Calculated properties

- LTON [I2₁2₁2₁]: DFT-HSE06 formation energy -2.84 eV per atom
- strontium yttrium tantalate [Fm3̄m]: r²SCANh formation energy -3.42 eV per atom
- InIrS₃ [Pna2₁]: DFT-r2SCAN formation energy -0.55 eV per atom
- Ca₉Sb₂Si₃ [P3̄m1]: DFT-r2SCAN formation energy -0.77 eV per atom
- Hf₂O₆Th [P4₂/mnm]: DFT-PBE formation energy -3.49 eV per atom
- BrCl₃Gd₂ [P3̄m1]: r²SCAN+rVV10 formation energy -2.31 eV per atom
- Co2VO5 [C2/c]: DFT-HSE06 formation energy -1.83 eV per atom
- HoZn₂ [Imma]: DFT-PBE formation energy -0.40 eV per atom
- F₅RbTi [R32]: r²SCAN+U formation energy -3.47 eV per atom
- Al₂LiNaTe₄ [Pc]: DFT-HSE06 formation energy -0.83 eV per atom
- BaBe₅P₄ [I4̄m2]: DFT-r2SCAN formation energy -0.58 eV per atom
- CsF₆FeLi₂ [I4mm]: r²SCAN+U formation energy -2.89 eV per atom
- Ni(OH)2 [Cm]: r²SCAN+U+rVV10 formation energy -1.16 eV per atom; vs lab value: Ni(OH)2 (P-3m1): formation enthalpy -129.1 kcal/mol (298 K, EMF and calorimetry)
- AlMg₂N₄Ta [P2/c]: DFT-r2SCAN formation energy -1.32 eV per atom
- CdTa2O6 [P21/c]: DFT-PBE formation energy -2.45 eV per atom
- BrEu₂H₃ [P3̄m1]: DFT-r2SCAN formation energy -1.12 eV per atom